Computed values

| crystal | symmetry | method | remark | minimum optical phonon frequency ω_min at the Γ point (imaginary modes negative) [1/cm] | average κ_L at 300 K [W/mK] | κ_L perpendicular to c at 300 K [W/mK] | c-axis component of the lattice thermal conductivity tensor at 300 K [W/mK] | average lattice thermal conductivity of the isotopically pure crystal at 300 K [W/mK] |
|---|---|---|---|---|---|---|---|---|
| In₇P₂Sb₅ | R3m | r²SCAN | metallic, and in good metals electrons carry most of the heat; the lattice part leaves out scattering by electrons, so may be too high | 22.20 | 9.504 | 10.13 | 8.255 | 9.548 |